Computed values

Compound; Space group; System; Method; Remark; Overall reaction energy per removed atom [eV]
LiF(100) facet; -; reaction Li* + F* + HI(g) → Li vacancy + LiI(g) + HF(g) at a top Li atom (originally bonded to 5 F), 1.18 nm^2 surface supercell; rev-vdW-DF2//r²SCAN+rVV10; r2SCAN+rVV10 missed its lab check on which materials etch; 3.43
AlF3 in the amorphous phase; -; reaction Al* + 3 F* + 3 HCOOH(g) → Al vacancy + Al(HCOO)3(g) + 3 HF(g) at a top Al atom (originally bonded to 5 F), 1.39 nm^2 surface supercell; rev-vdW-DF2//r²SCAN+rVV10; "r2SCAN+rVV10 missed its lab check on which materials etch; one site of one small amorphous model"; 3.70
amorphous-phase HfO2, θ(F) = 6.7 nm⁻²; -; reaction Hf* + 4 F* + HCOOH(g) → Hf vacancy + HfF3(HCOO)(g) + HF(g) at a top Hf atom (originally bonded to 5 F and 1 O), 1.19 nm^2 surface supercell; rev-vdW-DF2//r²SCAN+rVV10; "r2SCAN+rVV10 missed its lab check on which materials etch; one patch of a glass that a learned potential made; the surface is metastable, as it has a lower form"; 3.66
GaF3(s); R-3c; etch reaction GaF3(s) + PMe3(g) → GaF3(PMe3)(g); rev-vdW-DF2//r²SCAN+rVV10; only r2SCAN+rVV10 has a lab check's verdict; 0.57
HfF4(100) facet; -; reaction Hf* + 4 F* + 3 C2H6(g) → Hf vacancy + HfF(C2H5)3(g) + 3 HF(g) at a top Hf atom (originally bonded to 6 F), 1.52 nm^2 surface supercell; r²SCAN+rVV10; this method missed its lab check on which materials etch; 11.12
YF3(010); -; reaction Y* + 3 F* + 3 Si(CH3)3(OCH3)(g) → Y vacancy + Y(OCH3)3(g) + 3 SiF(CH3)3(g) at a top Y atom (originally bonded to 8 F), 1.66 nm² cell; r²SCAN+rVV10; this method missed its lab check on which materials etch; 6.70
β-ZrF4(-111); -; reaction Zr* + 4 F* + 4 CH4(g) → Zr vacancy + Zr(CH3)4(g) + 4 HF(g) at a top Zr atom (originally bonded to 6 F), 1.80 nm² cell; HSE06-D3(BJ)//r²SCAN+rVV10; r2SCAN+rVV10 missed its lab check on which materials etch; 11.94
fluorinated monoclinic ZrO2(-111), with 18.0 F per nm²; -; reaction Zr* + 4 F* + 3 Si(CH3)3(OCH3)(g) → Zr vacancy + ZrF(OCH3)3(g) + 3 SiF(CH3)3(g) at a top Zr atom (originally bonded to already come out onto the surface, 6.4 Å from its site, and has 6 F), in a rebuilt form of the surface, 1.33 nm² cell; ωB97M-V//r²SCAN+rVV10; "r2SCAN+rVV10 missed its lab check on which materials etch; the surface has many rebuilt forms, and lower ones may exist; the surface is metastable, as it has a lower form"; 2.27
Al2O3(0001) (α phase, bare surface); -; reaction Al* + 3 HCl(g) + PMe3(g) → Al vacancy holding 3 H + AlCl3(PMe3)(g) at a top Al atom (originally bonded to 3 O), 1.37 nm^2 surface supercell; RPBE//r²SCAN+rVV10; not checked against measurements; -2.48
fluorine-passivated wurtzite ZnO(10-10) with 11.9 fluorine atoms per nm²; -; reaction Zn* + 2 F* + 2 CH3SH(g) → Zn vacancy + Zn(SCH3)2(g) + 2 HF(g) at a top Zn atom (originally bonded to 4 F and 1 O), 1.34 nm^2 surface supercell; ωB97M-V//r²SCAN+rVV10; "r2SCAN+rVV10 missed its lab check on which materials etch; the surface is metastable, as it has a lower form"; 2.31
MgF2(110) facet; -; reaction Mg* + 2 F* + Ga(NMe2)3(g) → Mg vacancy + MgF(NMe2)(g) + GaF(NMe2)2(g) at a top Mg atom (originally bonded to 5 F), 1.58 nm^2 surface supercell; HSE06-D3(BJ)//r²SCAN+rVV10; r2SCAN+rVV10 missed its lab check on which materials etch; 6.64
MgCl2(10-14) facet; -; reaction Mg* + 2 Cl* + HBr(g) → Mg vacancy + MgClBr(g) + HCl(g) at a top Mg atom (originally bonded to 5 Cl), 1.56 nm^2 surface supercell; RPBE//r²SCAN+rVV10; r2SCAN+rVV10 missed its lab check on which materials etch; 1.89
ZnCl2(s); Pna21; etch reaction ZnCl2(s) + 2 N2H4(g) → ZnCl2(N2H4)2(g); rev-vdW-DF2//r²SCAN+rVV10; only r2SCAN+rVV10 has a lab check's verdict; -0.54
HfF4(100); -; reaction Hf* + 4 F* + 3 CH3COOH(g) → Hf vacancy + HfF(CH3COO)3(g) + 3 HF(g) at a top Hf atom (originally bonded to 6 F), 1.52 nm² cell; HSE06-D3(BJ)//r²SCAN+rVV10; r2SCAN+rVV10 missed its lab check on which materials etch; 3.40
fluorinated β-Ga2O3(010), with 11.6 F per nm²; -; reaction Ga* + 3 F* + 2 Hdmae(g) → Ga vacancy + GaF(dmae)2(g) + 2 HF(g) (dmae = 2-dimethylaminoethoxide) at a top Ga atom (originally bonded to 3 F and 2 O), 1.37 nm² cell; rev-vdW-DF2//r²SCAN+rVV10; "r2SCAN+rVV10 missed its lab check on which materials etch; the surface is metastable, as it has a lower form"; 2.76
bulk CoCl2; R-3m; etch reaction CoCl2(s) + H(Me2amd)(g) → CoCl(Me2amd)(g) + HCl(g) (Me2amd = N,N'-dimethylacetamidinate); ωB97M-V//r²SCAN+rVV10; only r2SCAN+rVV10 has a lab check's verdict; 2.50